Calculated properties

Within PBE, a neutral Hf vacancy (VHf) in ordered Hf0.5Ti0.5IrSi2 (space group Pm) (supercell size: 32 atoms, reference: pure elements) (remark: doubtful: it includes the strain energy of another functional's geometry) is found to have a defect formation enthalpy ΔH_f of 1.14 eV. Within PBE, a neutral Ti vacancy (VTi) (site 1 of 3) in ordered TiPtGe0.75Si0.25 (space group Amm2) (supercell size: 24 atoms, reference: pure elements) (remark: doubtful: it includes the strain energy of another functional's geometry) is found to have a defect formation enthalpy ΔH_f of 3.93 eV. A neutral Ti-on-Ga antisite in TiGa3 (space group Pm-3m) (32-atom cell, Ga-rich) was studied in SevenNet-0 (machine-learned potential), where its defect formation enthalpy ΔH_f equals 1.31 eV. A neutral Te-on-Zn antisite in MgZnTe2 (space group P3m1) (36-atom cell, from the pure elements) was studied in PET-OMAD-S (machine-learned potential), where its defect formation enthalpy ΔH_f equals 2.38 eV.